Computed values

Within HSEsol, the (100) Ge1 Y1 surface (space group Pnma) (11.8 Å film) is found to have a calculated bandgap of 0.00 eV. Measurements on bulk Ge1 Y1 (Cmcm) find a band gap of 0 eV (metallic, no gap).
Within HISS, the (101̄1) Ga3 Pt3 Sc1 surface (space group R3̄) (11.0 Å film) is found to have a calculated bandgap of 0.00 eV.
The (11-20) surface of RbY2TlS4 (space group P-6m2) (8.0 Å film) was studied in HSE06, where its calculated bandgap equals 3.23 eV.
Within r2SCAN, the (112̄0) Ge1 Mg1 O6 Y2 surface (space group R3̄) (5.4 Å film) is found to have a calculated bandgap of 3.81 eV.